## BeAl2SiN4 [I-42m]
r²SCAN results
calculated energy band gap: 4.05 eV

## NbVFe [Imma]
rMS-RPBEl results
calculated energy band gap: 0.00 eV

## NaBiHf2O6 [R3]
MGGAC results
calculated energy band gap: 3.98 eV

## RaP2O6 [P-31m]
DSH results
calculated energy band gap: 7.88 eV

## ordered Ga0.75Al0.25N [I-42m]
B1WC results
calculated energy band gap: 3.51 eV
experiment: Ga0.75Al0.25N (alloy, amorphous): optical gap = 4.1 eV (film, from transmission cutoff near 300 nm, UV-visible transmission)

## Ba3Ti2Se6 [I4/mmm]
HSE06 results
calculated energy band gap: 0.00 eV

## Zr3Zn [Pmmm]
LDA results
calculated energy band gap: 0.00 eV

## MnAl2 [P6/mmm]
rSCAN results
remark: not the ground state
calculated energy band gap: 0.00 eV